{"compound": "gas-phase protolysis Ti(N(CH3)2)3Cp + CH3OH → Ti(N(CH3)2)2(CH3O)Cp + HN(CH3)2", "method": "transition-state theory with Eckart tunneling on PBE0-D3(BJ)//ωB97X-D3(BJ)", "remark": "the same calculation in ωB97M-V missed its lab check on rates", "common logarithm of the high-pressure limiting rate coefficient in cm³ molecule⁻¹ s⁻¹ at 100 °C": -19.0, "common logarithm of the high-pressure limiting rate coefficient in cm³ molecule⁻¹ s⁻¹ at 200 °C": -18.4, "common logarithm of the high-pressure limiting rate coefficient in cm³ molecule⁻¹ s⁻¹ at 300 °C": -17.9, "common logarithm of the high-pressure limiting rate coefficient in cm³ molecule⁻¹ s⁻¹ at 400 °C": -17.5}
{"compound": "wurtzite GaN", "space_group": "P63mc", "system": "P on N's site next to interstitial H, net spin 1 μB at charge 0 and 0 μB at charge -1, in a metastable form at charge -1", "method": "DFT-HSE06", "remark": "one charge is never the lowest (negative U); such values missed their lab check", "full width at half maximum of the emission band at 0 K for hole capture at charge -1 [eV]": 0.45}
{"compound": "reaction HiPr-amd* → iPr-amd* + H* on Al-terminated Ni2Al3(10-11)", "system": "HiPr-amd: N,N'-diisopropylacetamidine, iPr-amd: N,N'-diisopropylacetamidinate", "method": "r2SCAN+rVV10//rev-vdW-DF2", "remark": "the same calculation in rev-vdW-DF2 missed its lab check", "intrinsic activation energy of the surface step, from the adsorbed reactant [eV]": 1.10, "transition-state energy relative to the gas-phase reactant [eV]": -1.34}
{"compound": "alpha-alumina", "space_group": "R-3c", "system": "Y–vacancy complex (Y(Al)–V(O)), spin magnetic moments of 0 and 1 μB in charge states +2 and +1, respectively, metastable in charge state +2", "method": "DFT-HSE06", "remark": "such energies were too low in their lab check", "vertical transition energy for radiative electron capture, initial charge state +2 [eV]": 3.44, "vertical photoionisation energy for electron release from charge state +1 [eV]": 6.20, "vertical transition energy for radiative hole capture, initial charge state +1 [eV]": 1.91, "vertical optical ionization energy, hole to the valence band, initial charge state +2 [eV]": 4.67}